Computed values

formula, system, functional, remark, "activation energy of permeability (peak of the lowest-barrier path across the glass, gas-phase reference) [eV]", "diffusion energy barrier ΔE_diff (top of the easiest pathway through the glass, with the lowest-energy site as zero) [eV]"
porous organosilicate glass (SiCOH) with a CH3:Si ratio of 2:3 (Si27C18O45H54 model), "one H2 molecule, at one cell's bottleneck, centred 1.94 Å from the nearest atom of the undisturbed glass, closest contact H to H 2.32 Å", rev-vdW-DF2 on r2SCAN+rVV10 geometries, "not checked against measurements; the glass is a bond-switching model; one of the path's saddles is unconfirmed, so the barrier may be too low", 0.01, 0.09
hydrogenated amorphous SiCN with 39 atomic percent hydrogen (simulated as Si36N22C28H54), "one H2 molecule, at one cell's bottleneck, centred 2.03 Å from the nearest atom of the undisturbed glass, closest contact H to H 2.22 Å", PBE0-D3(BJ) on r2SCAN+rVV10 geometries, not checked against measurements; the glass is a bond-switching model, 0.00, 0.13
a-SiC:H with 42 at.% H (modeled as Si40C44H60), "one CH4 molecule, at one cell's bottleneck, centred 1.1 Å from the nearest atom of the undisturbed glass, closest contact H to H 1.73 Å", PBE0-D3(BJ) on r2SCAN+rVV10 geometries, not checked against measurements; the glass is a bond-switching model, 2.49, 2.21
amorphous-phase HfO2, "one Ne atom, at one cell's bottleneck, in a ring of 4 Hf and 4 O atoms, centred 1.47 Å from the nearest atom of the undisturbed glass, closest contact Ne to O 2.12 Å", r2SCAN on r2SCAN+rVV10 geometries, not checked against measurements; a learned potential made the glass; bonds of the glass change, 3.05, 2.85